{"compound": "spinel Mn2CoO4", "method": "r2SCAN+U", "atomic volume [Å³/atom]": 10.9}
{"compound": "normal spinel Al2MgO4", "method": "HSE06", "theoretical band gap [eV]": 7.21}
{"compound": "chalcopyrite MgGeSb2", "method": "derived from HSE06, and from the study of doping limits (r2SCAN+rVV10, against HSE06's band edges)", "Fermi energy range ΔE_F between the two doping limits [eV]": 0.96}
{"compound": "cubic RuScLiTe", "space_group": "F-43m", "method": "r2SCAN", "formation energy per atom [eV atom⁻¹]": -0.31}